crystal & symmetry & theory & remark & result \\
\hline
GaSe & P63/mmc & DFT-LDA & - & density of states within about 0.2 eV of the Fermi level 0.387 states/eV per atom; mean Fermi velocity 6.806 10⁵ m/s; energy relative to the R-3m structure 221.7 meV/atom \\
SrMgPtGe$_{2}$ & #119 & r2SCAN+SOC & - & density of states within about 0.2 eV of the Fermi level 0.319 states/eV per atom \\
Zr$_{3}$TiP$_{2}$Se$_{4}$ & #6 & r2SCAN+rVV10 & doubtful & density of states within about 0.2 eV of the Fermi level 0.384 states/eV per atom \\
Ti$_{6}$SiSn$_{2}$ & #189 & r2SCAN meta-GGA & - & density of states within about 0.2 eV of the Fermi level 0.506 states/eV per atom \\
La2PtPdP2 & P-6m2 & WC & - & density of states within about 0.2 eV of the Fermi level 0.354 states/eV per atom \\
Sc$_{3}$AlPb & #221 & AM05 & - & density of states within about 0.2 eV of the Fermi level 0.461 states/eV per atom \\
MoSi2-type AlAu$_{2}$ & - & DFT-LDA & - & density of states within about 0.2 eV of the Fermi level 0.238 states/eV per atom; mean Fermi velocity 11.56 10⁵ m/s \\
PrRhSi & P4/nmm & MS-B86bl & 4f moments left out & density of states within about 0.2 eV of the Fermi level 0.632 states/eV per atom; spin polarisation near the Fermi level 46.03 %; largest spin moment on one atom 0.067 μB \\